## BaTaS3 (space group P63/mmc, hexagonal), (21-30) face
r2SCAN+rVV10 results
γ_surf: 0.5 J/m²

## La6Ir3Ga (space group P21/m, monoclinic), (30-1) face
r2SCAN results
γ_surf: 0.7 J/m²

## Ca3Pd4As4 (space group Immm, orthorhombic), (015) face
r2SCAN results
γ_surf: 0.8 J/m²

## D023 MnPd3 (space group I4/mmm), (001) surface
r2SCAN results
γ_surf: 1.7 J/m²

## KVOF4 (space group P21/c, monoclinic), (12-1) face
r2SCAN results
γ_surf: 0.1 J/m²

## calcium titanate-type magnesium aluminate, (130) face
r2SCAN results
γ_surf: 1.3 J/m²
lab value: MgAl2O4 (spinel, Fd-3m): mean surface energy = 1.8 J/m² (surface enthalpy, average over faces, derived indirectly, oxide melt solution calorimetry)

## CsYI4 (space group C2/c, monoclinic), (111) face
r2SCAN+rVV10 results
remark: perhaps lowered by a distortion
γ_surf: 0.1 J/m²

## Lu11Y12TaO26(O2)11 (space group P1, triclinic), (010) face
r2SCAN results
γ_surf: 1.2 J/m²